[HSE06] silicon (Si), complex of substitutional Zn and substitutional Zn, net magnetization 2 μB (q = 0), 1 μB (q = -1) (remark: the spin is unsure): transition level above valence band (0/-1) = 0.29 eV, transition level below conduction band (0/-1) = 0.84 eV
[r²SCAN] alpha-aluminum oxide, complex of a F-on-O substitution and the O vacancy, net magnetization 1 μB (q = +2), 0 μB (q = +1) (remark: the pair isn't bound at some charges; this method missed its lab check): transition level above valence band (+2/+1) = 2.88 eV, transition level below conduction band (+2/+1) = 4.27 eV
[HSE06] monoclinic ZrO2 (P21/c), C on O's site next to Cl on O's site, in its lowest form at each charge (remark: not checked against measurements): transition level above valence band (-1/-2) = 5.21 eV, pressure coefficient of the transition level's height above the valence band (-1/-2) = -43 meV/GPa, pressure coefficient of the transition level's depth below the conduction band (-1/-2) = 39 meV/GPa
[DD-r²SCAN] 3C-silicon carbide (No. 216), Ag-on-Si substitution, net magnetization 2 μB (q = -1), 1 μB (q = -2) (remark: the spin is unsure): transition level above valence band (-1/-2) = 2.24 eV, transition level below conduction band (-1/-2) = 0.36 eV
[HSE06] monoclinic hafnia, complex of a Ti-on-Hf substitution and a N interstitial, N↑ − N↓ equivalent to 0 μB at q = +3 and 1 μB at q = +2, higher-lying local minimum at q = +3: transition level above valence band (+3/+2) = 1.29 eV, transition level below conduction band (+3/+2) = 4.43 eV